DFT results

Compound	Symmetry	Case	Theory	Remark	Result
monoclinic Ba2WO3F4(010) surface	Cc	outermost layer BaO, subsurface F	r²SCAN	-	filled surface states above valence top 0.36 eV; tensile surface stress averaged over directions 0.4 N/m
tetragonal scheelite BiVO4	I41/a	Pb on Bi's site	r2SCAN with HSE06 band edges	-	emission width at 300 K (electron capture at charge 0) 0.49 eV
rhombohedral Y8C3N(01-15) surface	R-3m	outermost layer 2 Y, subsurface 2 C and, on the other side, outermost layer 2 Y, subsurface CN	r2SCAN+rVV10	-	mean surface energy 1.18 J/m²; mean tensile surface stress averaged over directions 0.9 N/m
Ba2GeAs2	P21/c	interstitial H	DD-RSH-CAM	-	transition level above valence band (+1/0) 0.54 eV; transition level below conduction band (+1/0) 0.46 eV; transition level above valence band (0/-1) 0.68 eV; transition level below conduction band (0/-1) 0.31 eV
HfOS	P213	Dy on Hf's site	r2SCAN with HSE06 band edges	further charges may be stable; 4f levels left out	transition level above valence band (0/-1) 0.29 eV; transition level below conduction band (0/-1) 3.72 eV
cubic ordered ZnTe0.25Se0.75	P-43m	interstitial H (H_i), defect formation energy minimized over growth conditions	r2SCAN+rVV10 with HSE06 band edges	-	formation energy with Fermi level in mid gap 1.99 eV
EuCuP	P63/mmc	-	r²SCAN	-	calculated band gap 0.00 eV
brannerite-type ZnV2O6	-	N on the O site (N_O), Wyckoff position 4i (0.35, 0, 0.89)	HSE	-	transition level above valence band (+3/+2) 1.62 eV; transition level below conduction band (+3/+2) 2.20 eV